ilmenite-type magnesium metastannate in R-3 by derived from r2SCAN, and from the RPA on the lowest face (on RPBE's orbitals, with r2SCAN's relaxation) => Griffith toughness by the RPA 0.68 MPa √m
hexagonal MgTiO₂ in P-6m2 by derived from r2SCAN, and from the RPA on the lowest face (on RPBE's orbitals, with r2SCAN's relaxation) => Griffith toughness by the RPA 0.91 MPa √m